DFT results

DFT-LDA gives a sheet of Cs2S an IP of 2.31 eV.
DFT (PBEsol) gives a freestanding sheet of O1 Pb1 (same cell size and shape as SnO) (remark: doubtful: it relaxed to a cell whose proportions differ from the given one's by over 8%) an IP of 5.04 eV.
DFT-LDA predicts that a freestanding sheet of In1 S1 (+1.5% in-plane uniaxial strain perpendicular to the shortest lattice vector) has an IP of 6.56 eV.
PBE+D4 predicts that a sheet of As2S3 (+2% uniaxial strain in its plane, at right angles to a shortest lattice vector, other dimensions held) has an IP of 5.80 eV.